Computed values

hexagonal VCr2AlC2 [P6_3/mmc, No. 194] was studied in time-dependent LDA, where its main EELS peak energy (TDDFT) equals 24.4 eV. Within time-dependent LDA, Li7PS2 [P3m1] is found to have a main EELS peak energy (TDDFT) of 15.7 eV. tetragonal K2LiCaAg [P4/nmm, No. 129] was studied in time-dependent r2SCAN, where its main EELS peak energy (TDDFT) equals 4.3 eV. Within time-dependent r2SCAN, Tc4Pt2H [Cm] is found to have a main EELS peak energy (TDDFT) of 29.6 eV. CrBeP4 [P2/m] was studied in time-dependent LDA, where its main EELS peak energy (TDDFT) equals 20.9 eV. Within time-dependent LDA, hexagonal URh6Si4 [P-6m2, No. 187] is found to have a main EELS peak energy (TDDFT) of 25.2 eV. MoBe4C3 [P63/mmc] was studied in time-dependent LDA, where its main EELS peak energy (TDDFT) equals 25.0 eV. Within time-dependent LDA, tetragonal Li2AlBS4 [I-4, No. 82] is found to have a main EELS peak energy (TDDFT) of 19.1 eV. Within time-dependent LDA, tetragonal LiBS2 [I-42d, No. 122] is found to have a main EELS peak energy (TDDFT) of 20.8 eV. Within time-dependent LDA, HfMo3N4 [P-3m1] is found to have a main EELS peak energy (TDDFT) of 26.9 eV. tetragonal Os2PtBe [P4mm, No. 99] was studied in time-dependent r2SCAN, where its main EELS peak energy (TDDFT) equals 30.0 eV. double perovskite Cs2TlAgCl6 was studied in time-dependent LDA, where its main EELS peak energy (TDDFT) equals 21.9 eV.